First-principles data

Compound & Symmetry & Functional & Remark & Result \\
\hline
Rb3NaS2 & Ibam & r2SCAN with spin–orbit coupling & - & VB spin splitting 0.00 meV; valence-band spin-splitting coefficient α 0.00 eV Å; conduction-band spin splitting 0.00 meV; CB spin-splitting coefficient α 0.00 eV Å \\
Na$_{3}$ScCl$_{6}$ & P2$_{1}$/c & DFT-r2SCAN & - & K$_{0}$ 25 GPa \\
Mg$_{5}$AuIn & P4/mmm & DFT-r2SCAN & - & average net Bader charge per Mg atom 1.43 e; average net Bader charge per Au atom -3.93 e; average net Bader charge per In atom -3.20 e \\
Tb$_{2}$ReB$_{6}$ & Pbam & DFT-r2SCAN & metallic, and in good metals electrons carry most of the heat & bulk-to-shear modulus ratio 1.12; longitudinal sound velocity v$_{L}$ 6.97 km/s; transverse speed of sound 4.45 km/s; Debye-averaged speed of sound 4.89 km/s; characteristic Debye temperature Θ 656 K; minimum lattice thermal conductivity 1.8 W/m·K \\
TaNi6In & P4/mmm & DFT-r2SCAN & - & ε$_{2}$ at 0.5 eV excluding the intraband (Drude) term 9.0; ε$_{2}$ at 0.75 eV excluding the intraband (Drude) term 35; ε$_{2}$ at 1 eV excluding the intraband (Drude) term 79; ε$_{2}$ at 1.25 eV excluding the intraband (Drude) term 59; ε$_{2}$ at 1.5 eV excluding the intraband (Drude) term 58; ε$_{2}$ at 2 eV excluding the intraband (Drude) term 28 \\
S8O & Pca21 & r2SCAN+rVV10 & - & electron DOS effective mass 2.1 m₀; 300 K effective density of conduction-band states N$_{C}$ 7.7e+19 per cm³; energy separation to the next conduction band 0.12 eV; effective mass (holes) 4.1 m₀; valence-band density-of-states effective mass 5.5 m₀; effective density of states in the valence band at 300 K 3.3e+20 per cm³ \\
Y$_{3}$Cu$_{3}$Sb$_{4}$ & I-43d & r2SCAN shifted to the HSE06 gap & - & 589 nm absorption coefficient due to k-conserving transitions 55 per μm; ideal solar cell efficiency η (thickness L = 0.5 μm, direct absorption) 18.0 % \\
Cu$_{6}$ScO$_{8}$I & Fm-3m & DFT-HSE06 & - & size of the largest magnetic moment inside any copper atomic sphere 0.58 Bohr magnetons \\
ZrCuIn & Cmcm & DFT-r2SCAN & - & mean interband ε″ (800–2500 nm) 25 \\
EuOI & P4/nmm & r2SCAN+rVV10 & - & elastic modulus c$_{11}$ 101 GPa; elastic modulus c$_{12}$ 41.7 GPa; elastic modulus c$_{13}$ 15.2 GPa; elastic modulus c$_{33}$ 26.5 GPa; elastic modulus c$_{44}$ 12.1 GPa; elastic modulus c$_{66}$ 36.7 GPa \\
Ta$_{4}$NbRh & Cmmm & DFT-r2SCAN & - & Ta 5d projected DOS at the Fermi level (states/eV per Ta atom) 0.45; Nb 4d projected DOS at the Fermi level (states/eV per Nb atom) 0.51; Rh 4d projected DOS at the Fermi level (states/eV per Rh atom) 0.30 \\
Ca8IrBi2 & C2/m & DFT-r2SCAN & - & density of states at the Fermi energy 0.38 per eV per atom \\
Np$_{3}$Rh$_{4}$P$_{4}$ & Immm & DFT-r2SCAN & - & net spin moment 0.35 μB/atom \\
Y$_{4}$InC$_{2}$Bi & P-6m2 & DFT-r2SCAN & - & Y 4d orbital occupancy per atom 1.9; In 5s orbital occupancy per atom 1.3; occupied In 5s band centre relative to E$_{F}$ -4.85 eV; In 5p orbital occupancy per atom 2.2; occupied In 5p band centre relative to E$_{F}$ -1.34 eV; C 2p orbital occupancy per atom 3.4 \\
RbCmCl$_{4}$ & P-1 & r2SCAN+rVV10 & - & Rb-site V$_{zz}$ -2.49 ×10²¹ V/m²; EFG asymmetry (Rb) 0.66; abs(C$_{Q}$) for Rb 8.03 MHz; maximum rubidium nuclear quadrupole resonance (NQR) frequency 4.30 MHz \\
Tb$_{3}$NTe$_{3}$ & P2$_{1}$/c & r2SCAN+rVV10 & - & elastic modulus c$_{44}$ 27.0 GPa; elastic modulus c$_{55}$ 26.8 GPa; elastic modulus c$_{66}$ 21.9 GPa; elastic modulus c$_{15}$ -4.6 GPa; elastic modulus c$_{25}$ -3.5 GPa; elastic modulus c$_{35}$ -6.8 GPa \\